Simulation summary

DFT (r2SCAN) predicts that elpasolite Cs2KInF6 in Fm-3m has an In–F nearest-neighbor distance of 2.08 Å, a K–F nearest-neighbor distance of 2.55 Å and a Cs–F nearest-neighbor distance of 3.28 Å.
r²SCAN+U gives CeBr2Cl in P21/m a valence-band effective DOS at 300 K of 1.9e+21 cm⁻³, a splitting between the top valence band and the next same-spin band of 0.00 eV and an energy separation between the spin-up and spin-down valence-band maxima of 0.69 eV.
DFT (r2SCAN) gives NaLiU₂S₅ in I4/m a volume per atom of 22 Å³/atom.
r²SCAN+rVV10 predicts that Pb3SnTe4 in Pm-3m has a VB1–VB2 splitting of 0.65 eV.